DFT results

Crystal; Case; Functional; e²qQ/h for ²⁵Mg [MHz]; Quadrupolar asymmetry parameter ηQ; Integrated spin magnetization in the atom's Voronoi volume [electrons]; Local s-channel spin population (PAW-sphere projection) [electrons]; PAW-sphere p spin population of the atom [electrons]; Atomic d spin population ρd (PAW sphere) [electrons]
MgO; (B_Mg–F_O) defect complex, charge -1, spin 1/2, about Cs symmetry, nucleus: Mg with 5 O at 2.02 to 2.42 Å and 1 B at 2.25 Å, 2.25 Å from the atom with the most spin; DFT-HSE06; -11.4; 0.44; 0.083; 0.021; 0.014; 0.005